{"formula": "SrPt₂Si₂", "sg": "P4/nmm, No. 129", "xc": "r²SCAN", "mass density [g cm⁻³]": 9.68, "signed distance to the hull of all other phases (positive above) [meV/atom]": 26, "cohesive energy per atom [eV/atom]": 5.47, "N(E_F) [per eV per atom]": 0.42}
{"formula": "defect chalcopyrite ZnGa2Se4", "sg": "I-4", "xc": "r2SCAN+rVV10", "average volume per atom [Å^3/atom]": 23.8}
{"formula": "zinc-doped GaAs with a dopant concentration of 10^17.4 cm⁻³, annealed at 400 °C after growth at 700 °C, an anion share of 0.38 and a hydrogen partial pressure of 10^−1 bar", "xc": "VASP (PBEsol with hybrid band edges)", "log₁₀ of the hole density in cm⁻³": 17.36, "log10 of the compensating charge density in cm⁻³": 12.51, "dopant supersaturation [eV]": -0.822}
{"formula": "Si: the Si(001) surface with 1 C, 1 O and 2 H added, structure f406f2", "xc": "r²SCAN", "E − E_initial [eV]": -4.54}
{"formula": "InSn₂TaO₈", "sg": "C2/c, No. 15", "xc": "r²SCAN", "total magnetic moment per atom [Bohr magnetons per atom]": 0.00}
{"formula": "SiHF2[N(CH3)2] at 450 °C", "xc": "B3LYP-D3(BJ)", "energy of the transition state on the oxide [eV]": 0.30, "ΔE_r on the oxide surface [eV]": -0.64}
{"formula": "Hg in 10 nm of Ga21In15N36", "xc": "VASP (PBE+U)", "log₁₀ of the Shockley-Read-Hall (SRH) carrier lifetime [s]": -4.20}
{"formula": "NaBH₃", "sg": "C2/m, No. 12", "xc": "PBE0", "theoretical minimum direct energy gap [eV]": 6.69, "mass density [g cm⁻³]": 1.26}
{"formula": "Sr₃Sn₄S₇", "sg": "Cm, No. 8", "xc": "HSE", "theoretical bandgap energy [eV]": 1.15}
{"formula": "H/OH-functionalized Si(111) (H:OH = 2:1, ε = −2%)", "xc": "VASP (PBE)", "remark": "counted from the hydrogen-terminated face", "change in surface stress (Δf) [N/m]": 0.0445}
{"formula": "Zr₂Ir(105) surface", "sg": "I4/mmm, No. 139", "xc": "GGA-PBE", "workfunction [eV]": 3.74}
{"formula": "2H-PbI₂(011̄2) surface", "xc": "rev-vdW-DF2", "specific surface energy [J/m2]": 0.20}
{"formula": "BaBe₂O₃(0001) surface", "sg": "R3̄m, No. 166", "xc": "r2SCAN+rVV10", "specific surface energy [J/m2]": 0.21}
{"formula": "impurity atom of calcium in the AlN lattice", "xc": "HSE06 configuration-coordinate curves (equal parabolas), with PBE+U band edges corrected to HSE06", "h⁺ capture barrier [eV]": 0.271}
{"formula": "HfSnO4", "sg": "Pmmm", "xc": "r2SCAN+rVV10", "electron effective mass [m0]": 0.34}
{"formula": "impurity atom of calcium in the Al₂₂Ga₁₄N₃₆ lattice", "xc": "VASP (PBE+U)", "transition level referenced to the VBM [eV]": 1.015, "h⁺ capture barrier [eV]": 0.131, "log₁₀ of the hole capture coefficient C_p [cm³/s]": -7.11, "radiative electron capture coefficient [10⁻¹³ cm³/s]": 0.179}